Computed values

a-InGaZnO (In:Ga:Zn = 5:1:6), O atom (bonded to 3 In and 1 Zn; 3.21 Å from the defect) at an O vacancy (charge +2; the missing O was bonded to 1 In and 3 Zn; nearest metals Zn at 2.2 Å, In at 2.3 Å, Zn at 2.3 Å, Zn at 2.9 Å and Zn at 3.7 Å) by DFT (r2SCAN) (remark: not checked against measurements; a learned potential made the glass; includes a lasting rearrangement of the glass; without the cell's charged background, about 0.2 eV higher per unit of positive charge; with the core hole its sign may differ) → initial-state ΔBE(O 1s) vs. the O mean in the defect-free film 0.33 eV, initial-state O 1s core-level binding energy shift relative to the same atom in the defect-free structure 0.07 eV
gas-phase dissociative electron attachment e⁻ + ZrCl3(dmae) → ZrCl3 + dmae⁻, dmae: 2-dimethylaminoethoxo by PBE0-D3(BJ)//ωB97X-D3(BJ) (remark: not checked against measurements) → thermodynamic threshold (T = 0 K) 3.76 eV
the gas-phase ion-pair formation e⁻ + WF5(NiPr2) → WF4(NiPr2)⁺ + F⁻ + e⁻ by r²SCAN-D4//ωB97X-D3(BJ) (remark: not checked against measurements) → thermodynamic threshold (T = 0 K) 8.48 eV
gaseous TaHCp2(OH)2 by ωB97X-D3(BJ) → dipole moment 3.42 D
MgZnO2 (Pmc21), Pt on Mg's site, an ordered alloy by hybrid DFT (HSE06) (remark: spin-orbit coupling matters here, and is left out; less sure for a partly filled d or f shell; a charge may not be stable; the host's gap may be too narrow) → (-2/-1) level relative to the valence band maximum 3.63 eV, (-2/-1) level's depth below the conduction band minimum 0.23 eV
cubic Al$_8$SbAs$_7$ (F-43m, #216), calcium substitutional on aluminum, ordered-alloy host, Wyckoff position 16e, coordinated by 4 As atoms (mean bond length 2.48 Å) by DD-RSH-CAM → Ca–As nearest-neighbour bond length for charge 0 2.79 Å, Ca off-site displacement, q = 0 0.21 Å, Ca–As nearest-neighbour bond length for charge -1 2.76 Å, Ca off-site displacement, q = -1 0.03 Å
hexagonal La2O3 (P-3m1), Hf on La's site next to Hf on La's site, charge -1, spin 1/2, about C1 symmetry, nucleus: La with 7 O at 2.31 to 2.79 Å, 3.84 Å from the atom with the most spin by PBEsol on HSE06 geometries (remark: this charge is never the stable one; the cell is far too small for this state; the isotropic part lacks core polarization) → ¹³⁹La Fermi contact hyperfine coupling 22.8 MHz, anisotropic ¹³⁹La hyperfine coupling constant b (A∥ = a + 2b) -0.32 MHz
gas-phase dissociative electron attachment e⁻ + Mg(OiPr)2 → Mg(OiPr) + OiPr⁻ by r²SCAN-D4//ωB97X-D3(BJ) (remark: not checked against measurements) → thermodynamic threshold (T = 0 K) 2.15 eV
uncovered (111) face of Y$_2$O$_3$ in its bixbyite form, S atom (in C2H5S; bonded to C, and to 3 Y of the surface) of reacted EtSH (split into C2H5S (on Y) and H (on O)), at a coverage of 0.52/nm² by PBEsol ΔSCF on r²SCAN+rVV10 geometries (remark: not checked against measurements; other products may be lower) → S 2p3/2 CLS (ref. S bonded to H and C in EtSH gas) -2.79 eV
cubic ZnTe, fluorine substitutional on tellurium, charge state +1, off-center F, free-carrier scattering neglected by r²SCAN + T-matrix and Boltzmann transport (remark: this method missed its lab check on dopants that give free carriers; the defect's scattering is probably a little low) → κ$_{ph}$ (T = 300 K, n$_{def}$ = 1 × 10¹⁷ cm⁻³) 18.0 W/m-K, k$_L$ (300 K, defect conc. 1e18 cm⁻³) 17.5 W/m-K, 300 K lattice thermal conductivity at a defect density of 1E19 cm-3 14.3 W/m-K, κ$_L$ at room temperature with 1 × 10²⁰ defects/cm³ 6.83 W/m-K, κ$_L$ at room temperature with 1 × 10²¹ defects/cm³ 2.25 W/m-K
zinc-blende GeSi, iridium substitutional on germanium, modeled as ordered, uncharged defect, 1 unpaired e⁻ by PBEsol (partly with r²SCAN force constants) + T-matrix and Boltzmann transport (remark: the same calculation in r2SCAN missed its lab check; leaves out scattering by the defect's spin or reorientation; from a small supercell, whose images affect the defect strongly; the real, disordered material conducts heat much less well) → κ$_{ph}$ (T = 300 K, n$_{def}$ = 1 × 10¹⁷ cm⁻³) 107 W/m-K, k$_L$ (300 K, defect conc. 1e18 cm⁻³) 95.3 W/m-K, 300 K lattice thermal conductivity at a defect density of 1E19 cm-3 66.8 W/m-K, κ$_L$ at room temperature with 1 × 10²⁰ defects/cm³ 31.1 W/m-K
gas-phase ion-pair formation e⁻ + Ga(NH2)(NHtBu)2 → Ga(NHtBu)2⁺ + NH2⁻ + e⁻ by PBE0-D3(BJ)//ωB97X-D3(BJ) (remark: not checked against measurements) → thermodynamic threshold (T = 0 K) 8.88 eV
an extra Cl atom in amorphous Ru37Ta37N26, mean over cells, at the most stable site by DFT (r2SCAN) (remark: a most stable site has a host atom moved to another place, and a lower one may have been missed; a learned potential made the glass) → minimum Cl–host separation 2.49 Å, CN(Cl) 8
S-site-doped 2H-WS$_2$ (P63/mmc) with an atomic ratio Se/(S + Se) of 2.08% (7.7×10²⁰ cm⁻³), non-SOC calculation, bulk layered phase, ordered array of charge-neutral dopants, undoped lattice constants from r2SCAN+rVV10 by HSE06 on r²SCAN+rVV10 geometries (remark: not checked against measurements) → conduction valley energy at k = K + 0.25(H − K) relative to the CBM in the undoped host 0.122 eV, shift on doping of the conduction valley located 0.25 of the way from K to H relative to the conduction band minimum 0.025 eV
HfZrO$_4$ (Pc, #7), zinc substitutional on hafnium, polar orthorhombic phase, Hf and Zr in alternate (001) planes, charge -1, spin 1/2, about C1 symmetry, nucleus: O with 1 Zn at 2.09 Å, 1 Hf at 2.26 Å and 1 Zr at 2.28 Å, with the most spin by hybrid DFT (HSE06) (remark: this charge is never the stable one) → smallest-magnitude principal value of the ¹⁷O hyperfine tensor 76.6 MHz, ¹⁷O principal hyperfine coupling constant (middle by magnitude) 77.2 MHz, largest-magnitude principal value of the ¹⁷O hyperfine tensor -301 MHz, A$_{iso}$^core(¹⁷O) 108 MHz
Th diffusion along the coincidence interface of Ir(111) with Ti-terminated TiN(111), matched at 16:13 surface cells, rotated by 13.9°, TiN strained by 0.8% and 0.8% by DFT-PBEsol (remark: the same calculation in r2SCAN missed its lab check; an idealized interface) → activation energy for migration of the Th–vacancy pair on Ir sites along [-101] 2.83 eV, activation energy for migration of the Th–vacancy pair on Ir sites along [1-21] 2.83 eV
second intermediate in the aqueous oxidation of the Ge-Si bond of Ge(OH)3-SiH3 (a cluster model of SiGe) by H2O2 with NH3, 3 further explicit waters, etchant at 1 mol/L, its parts already together, multistep oxidation; at this point: with the bond broken and nothing in its place by ωB97M-V/SMD//B3LYP-D4 → intrinsic atomic orbital partial charge on the central germanium atom 0.79 e, IAO-derived partial atomic charge on the Si being displaced 1.02 e
bare buckled-dimer Si(100), p(2×2) cell, following iodine adsorption to 1.7 × 10¹⁴ cm⁻², cell area 1.18 nm² by r²SCAN+rVV10 → Q$_{Bader}$ (mean, before modification) of surface Si that ends up bonded to 1 added I -0.02 e, q_Si from Bader analysis, averaged over surface Si with 1 bonded added I, after modification 0.44 e, average initial length of the Si–Si back bonds left unbroken by the modification, for surface Si atoms that bond to 1 added I 2.352 Å, d$_{bb}$(Si–Si), mean over intact back bonds, after modification, surface Si bonded to 1 added I 2.378 Å
amorphous InGaZnO4 (cooled at 270 K/ps), O atom (bonded to 1 Ga and 2 Zn; to 2 Ga and 2 Zn without the defect; 3.58 Å from the defect) at interstitial H (charge +1; as a hydroxyl; nearest metals Ga at 2.4 Å, Zn at 2.5 Å, Ga at 3.2 Å, Ga at 3.3 Å and In at 3.4 Å) by DFT (r2SCAN) (remark: such values missed their lab check; a learned potential made the glass) → ¹⁷O QCC (C_Q) -4.58 MHz, electric-field-gradient (EFG) asymmetry η 0.46
amorphous In-Ga-Zn oxide (In:Ga:Zn = 1:3:2), Ga atom (bonded to 4 O; 3.55 Å from the defect) at an O vacancy (charge +2; the missing O was bonded to 1 In, 1 Ga and 2 Zn; nearest metals Ga at 1.9 Å, Zn at 2.3 Å, Zn at 2.3 Å, In at 2.8 Å and Zn at 3.4 Å) by HSE06 on r²SCAN geometries (remark: such values missed their lab check; a learned potential made the glass) → quadrupole interaction constant C_Q of the ⁷¹Ga nucleus -14.3 MHz
OH-terminated α-cristobalite SiO$_2$(101) bearing 4.9 single Si–OH groups per square nanometer, C atom (in C3H9O4Si; bonded to 2 H, O and C) of the adsorbed product of the step O-SiHMe(OEt)* + O3 → O-SiMe(OEt)(OOOH)* (earlier: SiHMe(OEt)2 binds at O-H and loses OEt as EtOH), at a coverage of 0.61/nm² by PBEsol ΔSCF on r²SCAN+rVV10 geometries (remark: its lab check passed, but had no case like this; the product may have lower forms) → C 1s binding energy (referenced to the vacuum level of the adsorbate-free surface, calibrated to one measured line) 292.37 eV
amorphous oxide of Ga and Zn in the atomic ratio 1:1, Ga atom (bonded to 4 O; 3.36 Å from the defect) at an O vacancy (charge +2; the missing O was bonded to 2 Ga and 1 Zn; nearest metals Ga at 1.7 Å, Ga at 2.0 Å, Zn at 2.3 Å, Ga at 2.6 Å and Ga at 2.7 Å) by DFT (r2SCAN) (remark: such values missed their lab check; a learned potential made the glass) → quadrupole interaction constant C_Q of the ⁷¹Ga nucleus -24.2 MHz, electric-field-gradient (EFG) asymmetry η 0.85
a Ga dangling bond (backed by three N) with Si in place of the Ga near the interface of SiO2 on the polar faces of Al0.25Ga0.75N, 0.5 Å into the Al0.25Ga0.75N from interface 1, the metal face, (0001), of Al0.25Ga0.75N against SiO2 by TASK (remark: one site in one model; the same calculation in HSE06 missed its lab check) → energy of the +1/0 transition level relative to the valence-band edge of Al$_{0.25}$Ga$_{0.75}$N 2.67 eV
reaction Rh(Me-amd)(CO)2* + O* → Rh(CH3NC(CH3)NCH2)(CO)2* + OH* on Rh(111) precovered with 10.2 O per nm², 1.57 nm² cell, Me-amd: N,N'-dimethylacetamidinate by RPBE//rev-vdW-DF2 (remark: the barrier may be too high, as the path starts above the reactants' lowest state) → activation barrier with respect to the separately adsorbed reactants 0.03 eV
amorphous oxide of Ga and Zn in the atomic ratio 5:1, Ga atom (bonded to 4 O at 1.77 to 1.88 Å), non-defective cell, melt-quench realization 7 by DFT (r2SCAN) (remark: such values missed their lab check; a learned potential made the glass) → quadrupole interaction constant C_Q of the ⁷¹Ga nucleus -21.0 MHz, electric-field-gradient (EFG) asymmetry η 0.76
gas-phase O + IrH(CO)$_4$ abstraction product complex before dissociation into Ir(CO)$_4$ and OH, multiplicity = 3 by PBE0-D3(BJ)//ωB97X-D3(BJ) (remark: not checked against measurements; strong spin-orbit coupling is left out) → H$_{rel}$ (298 K, separated reactants as zero) -142.7 kJ/mol
gaseous ZnCl(OiPr), name: chloro(isopropoxo)zinc by binary-encounter-Bethe (BEB) theory on G0W0 levels//ωB97X-D3(BJ) (remark: this method missed its lab check) → peak value of the total electron ionisation cross-section Q$_{ion}$ 16.2 Å²
N$_2$O* → N$_2$* + O* on Mo(110) precovered with 1.8 CH$_2$CHCHCH$_2$/nm², A = 1.12 nm² by rev-vdW-DF2 (remark: not checked against measurements; the layer rearranges into a higher form than its reference, and a lower one may exist; an adsorbed state may be short-lived; it may split as it lands; the layer has a lower arrangement that the search missed) → reaction energy E$_{rxn}$, non-interacting separate adsorbates -3.35 eV
ZnO(10-10) (wurtzite), fluorinated, 11.9 F per square nanometre, O atom (bonded to H and C, and to Zn of the surface; donating an H bond to F) of intact adsorbed iPrOH, at a coverage of 0.75/nm² by HSE06 ΔSCF on r²SCAN+rVV10 geometries (remark: not checked against measurements; the surface is metastable, as it has a lower form; a bond of the surface opens) → ΔE$_B$ O 1s vs. gas-phase iPrOH O bonded to H and C 1.35 eV
the reaction N2H4* + F* → NH2NH* + HF* on Ru(0001) precovered with 11.8 F per nm², 1.02 nm² cell by harmonic transition-state theory on optB88-vdW//rev-vdW-DF2 (remark: the same calculation in rev-vdW-DF2 missed its lab check on clean surfaces' barriers) → log10 of the site-normalized forward rate constant in s⁻¹ at unit coverages, 200 °C 2.3, log10 of the site-normalized forward rate constant in s⁻¹ at unit coverages, 300 °C 4.2, log10 of the site-normalized forward rate constant in s⁻¹ at unit coverages, 400 °C 5.5
polar orthorhombic (Pca21) Hf0.5Zr0.5O2 with Mg on 3.12% of the cation sites and W on 3.12% of the cation sites, stress-free, one quasi-random Hf15Zr15MgWO64 cell, uniform polarization reversal with oxygen crossing the cation planes, through Pbcm by r²SCAN+rVV10 (remark: this method missed its lab check; real films switch at far lower fields) → intrinsic coercive field from the maximum slope of the switching path, forward 16.0 MV/cm, E$_c$,int from the path's maximum slope, backward direction 15.9 MV/cm
t-phase HfO$_2$ (P42/nmc) with 18.8% Eu (cation-site basis) and 4.69% compensating O vacancies (O-site basis), zero external stress, random alloy modelled by one Hf$_{26}$Eu$_6$O$_{61}$ SQS by r²SCAN+rVV10 (remark: the tetragonal cell is distorted, and is tetragonal only on average; the atoms moved further after the cell was relaxed, which leaves some stress; nearer to cubic than to tetragonal) → ρ 9.961 g/cc, effective polar optical phonon frequency 264 cm^-1